Calculated properties

- single copper adatom on copper (111) with indium on a quarter of the top-layer lattice sites: r2SCAN+rVV10 (remark: the added element's arrangement is assumed) distance to the nearest Cu atom (at the easiest hop's saddle) 2.22 Å, height above the clean surface's outermost atom (at the easiest hop's saddle) 1.24 Å, Bader charge (at the easiest hop's saddle) 0.00 e, magnitude of its Hirshfeld spin moment (at the easiest hop's saddle) 0.00 μB